{"formula": "ordered Si0.5Ge1.5N2O", "sg": "P1, No. 1", "xc": "MS1", "mixing enthalpy with respect to Cmc21 Si2N2O and Cmc21 Ge2N2O [meV atom⁻¹]": 2.041}
{"formula": "ordered Si1.5Ge0.5N2O", "sg": "P1, No. 1", "xc": "r2SCAN+D3(BJ)", "remark": "doubtful: it includes the strain energy of another functional's geometry", "mixing enthalpy with respect to Cmc21 Si2N2O and Cmc21 Ge2N2O [meV atom⁻¹]": 1.790}